DFT results

Q: What does DFT-r2SCAN give for Sc on the Y site in YNiAl5 (P4/mmm, No. 123) (1 in every 4 substituted)?
A: The density of states within about 0.4 eV of the Fermi level is 0.303 states/eV per atom.